DFT results

| compound | system | theory | remark | result |
|---|---|---|---|---|
| Si(110) surface with each topmost Si atom bonded to one H atom | etch step (*Si)(*SiH)SiBr2 + Br2(g) → (*SiH)SiBr3 + *SiBr (Br2 breaking the Si-Si back bond; once the site has reacted with 1 HBr), 1.25 nm² cell | r2SCAN+rVV10 | the group breaks off before the etchant binds; so low a frequency is only rough | lower limit on the imaginary-mode frequency νi at the saddle point 75 1/cm |
| Si0.5Ge0.5(100), with OH on each dimer's Si and H on its Ge, on alternate sides of the row | etch step (*GeH)(*Si)2Si(OH) + HCl(g) → (*GeH)(*Si)2SiCl + H2O(g) (HCl replacing OH), at the Si that starts bonded to O at 1.66, Si at 2.35, Si at 2.36 and Ge at 2.47 Å, whose 1.66 Å bond breaks, 1.22 nm² cell | r2SCAN+rVV10 | one random arrangement of the alloy; so low a frequency is only rough | lower limit on the imaginary-mode frequency νi at the saddle point 58 1/cm |
| a-SiO2 surface with an areal OH density of 4.1 × 10¹⁴ cm⁻² | reaction O-SiH2Me* + H2O → O-SiHMe(OH)* + H2 (co-reactant's ligand exchange; following O-H* + SiH3Me → O-SiH2Me* + H2; the grafted Si is bonded to one O of the surface), 1.45 nm² cell | r2SCAN+rVV10 | one patch of a glass that a learned potential made | lower limit on νi of the TS imaginary mode 803 1/cm |